Calculated properties

KCuMnSe2S (Cmcm) by r2SCAN => ρ × λ (worst axis) 109 ×10⁻¹⁶ Ω m², transport spin polarization 69 %
orthorhombic Ru₂MgCa₂ (Immm, orthorhombic) by r2SCAN => spectral reflectance R(λ) at 450 nm 54 %, spectral reflectance R(λ) at 550 nm 57 %, spectral reflectance R(λ) at 633 nm 53 %, spectral reflectance R(λ) at 650 nm 53 %